compound	space group	functional	result
Nb2V4O9	Cc	HSE06	computed minimum direct energy gap 1.20 eV; crystal density 5.45 g/cm^3; energy relative to competing phases 70 meV per atom
NiTa3Nb2N6	P-6m2	r²SCAN	crystal density 10.84 g/cm^3; energy relative to competing phases 167 meV per atom; E_coh per atom 6.89 eV/atom; Fermi-level density of states 0.35 per eV per atom